First-principles data

HSE run on baddeleyite-type HfO2, pair made of substitutional F on the O site and substitutional Y on the Hf site, charge +1, spin 1/2, on the O site with 3 Hf at a mean 2.08 Å, about C1 symmetry, nucleus: Hf with 7 O at 2.04 to 2.25 Å, 3.49 Å from the atom with the most spin (remark: the isotropic part lacks core polarization) finished: Hf-177 isotropic HFCC = -4.16 MHz, dipolar ¹⁷⁷Hf hyperfine coupling constant T (A∥ = a_iso + 2T) = -0.07 MHz